Calculated properties

| Compound | Space group | Case | Method | Remark | Result |
|---|---|---|---|---|---|
| CuGe2As3 | Imm2, #44 | (1 0 0) slab, thickness t = 7.9 Å | r2SCAN meta-GGA | - | electron work function 4.93 eV |
| In3Ga3P5As | P3m1, #156 | V_{P}⁰ defect (site 4 of 5), supercell size: 36 atoms, reference: pure elements | PET-OMat-S (machine-learned potential) | - | formation energy E_f 2.00 eV |
| Li4CuNBr2 | Immm, #71 | Te_{Br} defect, sublattice concentration 1/10 | GGA-PBEsol | - | theoretical largest gap near E_F 1.273 eV; theoretical E_LUMO − E_HOMO 0.000 eV |
| tetragonal Pt2Si | - | Zn_{Pt} defect, with 12.5% zinc | r2SCAN meta-GGA | - | density of states within about 0.4 eV of the Fermi energy 0.321 states/eV per atom |
| sodium lithium scandium chloride Na2LiScCl6 | R3, #146 | Cd_{Na} defect (site 2 of 2), sublattice concentration 1/6 | vdW-DF-cx | - | theoretical largest gap near E_F 2.923 eV; theoretical E_LUMO − E_HOMO 0.278 eV |
| Pt3Te2Se | R32 | - | r2SCAN meta-GGA | doubtful: the cell and its end members may not have kept one structure | mixing energy relative to PtTe and PtSe in the P63/mmc structure 0.801 meV/atom |
| Hf3Ru2Pd intermetallic | P4/mmm, #123 | (1 0 1) slab, thickness t = 12.1 Å | HISS | - | electron work function 3.62 eV |
| Y5ScAl4 intermetallic | P4/mmm, #123 | (1 1 0) slab, thickness t = 5.0 Å | HSE06 hybrid DFT | doubtful | density of states within about 0.2 eV of the Fermi energy 0.646 states/eV per atom |
| BeAg2SiTe3Se | P1 | - | r2SCAN meta-GGA | - | reciprocal of the direction-averaged inverse hole effective mass 0.275 m_0; median photon energy of the optical transitions 4.420 eV; mixing energy relative to BeAg2SiTe4 and BeAg2SiSe4 in the I-4 structure 10.2 meV/atom |
| tin cadmium mercury sulfide Sn4CdHg3S8 | P-3m1, #164 | - | r2SCAN meta-GGA | - | cell volume per atom 26.4 Å³/atom |
| BaZn2 | Imma | (110) surface, 4.2 Å film | r2SCAN meta-GGA | - | density of states within about 0.2 eV of the Fermi energy 0.504 states/eV per atom |
| K2Na2PdPtAs4 | C2/m, #12 | - | r2SCAN meta-GGA | doubtful | m_e* 0.29 m_0 |
| lanthanum hafnium germanide LaHfGe3 | P6_3/mmc, #194 | - | GGA-PBEsol | - | density of states within about 0.4 eV of the Fermi energy 0.257 states/eV per atom |
| cobalt zinc germanide Co3Zn2Ge2 | - | (0001)-oriented film, thickness t ≈ 13 Å (ordered-cell indices), Cd substitution at the outermost Zn sites | GGA-PBEsol | - | density of states within about 0.2 eV of the Fermi energy 0.684 states/eV per atom |
| La3Cu4Al4 intermetallic | I-42m, #121 | Co_{Cu} defect, sublattice concentration 1/12 | r2SCAN+rVV10 | - | density of states within about 0.4 eV of the Fermi energy 0.582 states/eV per atom |
| Hf2CoNi6 intermetallic | C2/m, #12 | (0 0 1) slab, thickness t = 5.9 Å | optPBE-vdW | - | density of states within about 0.2 eV of the Fermi energy 1.137 states/eV per atom; near-E_F spin polarization -35.56 %; largest local magnetic moment (spin contribution) 0.907 μB |
| La3NiAl5 | P31m | neutral Al vacancy (6-fold site), 27-atom cell, from the pure elements | GGA-PBEsol | - | formation energy E_f 1.88 eV |
| Cu2ZnCdGa2S6 | P1, #1 | - | r2SCAN meta-GGA | - | polycrystalline shear wave velocity 2.690 km/s; θ_D from the mean sound velocity 331.5 K |
| cerium iron phosphide CeFe2P2 | I4/mmm, #139 | La_{Ce} defect, sublattice concentration 1/5 | SevenNet-l3i5 (machine-learned potential) | - | ΔE_sub 0.05 eV |
| Ca3Ni4Sn4 intermetallic | I-43m, #217 | Ca_{Sn}⁰ defect, periodic cell with 33 atoms | vdW-DF-C09 | - | density of states within about 0.4 eV of the Fermi energy 0.629 states/eV per atom |
| Zr3Sn intermetallic | Cmcm, #63 | (0 0 1) slab, thickness t = 5.1 Å | r2SCAN+SOC | - | electron work function 3.97 eV |
| Ca3Ag4Al7 intermetallic | P-1, #2 | - | r2SCAN meta-GGA | - | a 4.385 Å; lattice parameter b 8.310 Å; unit cell dimension c 8.612 Å |
| platinum lead bismuth iodide PtPbBi6I12 | R-3, #148 | Te_{I} defect (3-fold site), sublattice concentration 1/24 | r2SCAN+D3(BJ) | - | ΔE_sub 1.14 eV |
| KIO2F2 | Pca2_1, #29 | (1 0 0) slab, thickness t = 12.4 Å | r2SCAN+D4 | - | ionisation energy 6.46 eV |